DFT results

r2SCAN+rVV10 on rev-vdW-DF2 geometries predicts that an ordered monolayer of the alcohol C4H10O (R-OH → RO* + ½ H2, R = butyl) on clean Ni(111) (1-molecule cell, 3.85 molecules/nm²) (remark: not checked against measurements; uncertain by about 0.2 μB) has a spin moment of the ferromagnetic slab after coating minus that before of -0.2 μB per molecule.
r2SCAN+rVV10 on rev-vdW-DF2 geometries predicts that an ordered monolayer of the carboxylic acid C12H22O2 (R-COOH → RCOO* + ½ H2, R = undec-10-enyl) on clean Co(0001) (1-molecule cell, 3.81 molecules/nm²) (remark: not checked against measurements; uncertain by about 0.2 μB) has a spin moment of the ferromagnetic slab after coating minus that before of 0.4 μB per molecule.